Computed values

According to r²SCAN, Ir migration by the vacancy mechanism in HfC [Fm-3m] (on Hf's site, paired with a vacancy of Hf) (remark: not checked against measurements; activation energies built on it missed their lab check) has a migration energy for three-dimensional diffusion of 5.56 eV and an energy of the highest solute–vacancy exchange transition state above the lowest-energy solute–vacancy pair of 4.71 eV. At the GGA-PBEsol level, diffusion of the pair of substitutional S and a vacancy on Si sites along the (011) twin boundary in MnP-type NiSi (remark: not checked against measurements) shows a migration barrier along [100] of 1.38 eV, a migration barrier along [01-1] of 1.38 eV, a migration barrier along the easiest direction, referenced to bulk of -0.18 eV and a migration barrier in the easiest direction minus the bulk's, plus the segregation energy of -0.48 eV.